compound  method  remark  energy change of the surface reaction, each species adsorbed on its own [eV]
transfer of one CH<sub>3</sub>CH(CH<sub>2</sub>)CH<sub>3</sub> ligand from adsorbed Sc(CH<sub>3</sub>CH(CH<sub>2</sub>)CH<sub>3</sub>)I2 onto the Al/Sc-terminated Al<sub>3</sub>Sc(111) surface to leave adsorbed ScI<sub>2</sub>  rev-vdW-DF2  this method puts whole depositions too far uphill  0.25